tetragonal La4SnSe3 (lanthanum tin selenide) (I4/mmm), (100) facet, 12.3 Å film by r²SCAN => density of states within about 0.2 eV of the Fermi level 0.380 states/eV per atom
monoclinic K2HOCl(010) surface (P2_1/m), 8.3 Å film by WC (remark: doubtful: it includes the strain energy of another functional's geometry) => surface energy 0.31 J/m²
tetragonal V2Ru3 intermetallic (I4/mmm), Mn dopant on a vanadium site (Mn_V), 1 in 10 by r2SCAN+rVV10 => substitution energy 0.26 eV
monoclinic CrIrNi intermetallic (P2_1/m), (010) facet, 6.2 Å film by r²SCAN => density of states within about 0.2 eV of the Fermi level 1.127 states/eV per atom